At the PET-OMAD-S (machine-learned potential) level, V2Ti3Si4 in P2_1/c (remark: without LO-TO splitting) shows a maximum zone-center phonon frequency (no LO-TO splitting) of 499 1/cm.
At the GGA-PBEsol level, WMo2Ni in R-3m (remark: without LO-TO splitting) shows a maximum zone-center phonon frequency (no LO-TO splitting) of 250 1/cm.
According to PET-OMat-S (machine-learned potential), Ir3Pd2 in I4/mmm (remark: without LO-TO splitting) has a maximum zone-center phonon frequency (no LO-TO splitting) of 197 1/cm.
At the PET-OMat-S+D3(BJ) (machine-learned potential) level, AgNaIn2Te4 in I-42m (remark: without LO-TO splitting) shows a maximum zone-center phonon frequency (no LO-TO splitting) of 199 1/cm.